Crystal  Symmetry  Method  Heat of formation [eV/atom]  experiment
Cs2HgO2  I4/mmm  r²SCAN+rVV10  -1.20  -
gamma-PdCl2  -  optB86b-vdW  -0.64  PdCl2 (phase not stated): formation enthalpy -172 kJ/mol